{"compound": "Zr2Hf (310)", "space_group": "C2/m, no. 12", "method": "r²SCAN", "vacuum work function [eV]": 3.8}
{"compound": "AgTi2TaS6", "space_group": "R-3", "system": "(0001) surface", "method": "r2SCAN+rVV10", "vacuum work function [eV]": 4.0}
{"compound": "PtIrSi (101)", "space_group": "Pnma, no. 62", "method": "r²SCAN", "vacuum work function [eV]": 4.9}
{"compound": "NaCl-type cerium monotelluride (100)", "method": "GGA-PBE", "vacuum work function [eV]": 3.0}
{"compound": "BaPd2Ag", "space_group": "R-3m", "system": "(0001) surface", "method": "r²SCAN", "vacuum work function [eV]": 2.5}
{"compound": "Al12W (110)", "space_group": "Im-3, no. 204", "method": "r²SCAN", "vacuum work function [eV]": 4.0}
{"compound": "GaPt (110)", "space_group": "Pm-3m, no. 221", "method": "r²SCAN", "vacuum work function [eV]": 4.8}
{"compound": "IrLa (211)", "space_group": "Pm-3m, no. 221", "method": "GGA-PBE", "vacuum work function [eV]": 2.8}
{"compound": "AuLaSi (0001)", "space_group": "P63/mmc, no. 194", "method": "GGA-PBE", "vacuum work function [eV]": 1.9}
{"compound": "B2 RhY (111)", "space_group": "Pm-3m, no. 221", "method": "GGA-PBE", "vacuum work function [eV]": 3.3}
{"compound": "half-Heusler PbPdZr (100)", "method": "r2SCAN+rVV10", "vacuum work function [eV]": 3.7}
{"compound": "AlZrAu2 (211)", "space_group": "Fm-3m, no. 225", "method": "r²SCAN", "vacuum work function [eV]": 4.1}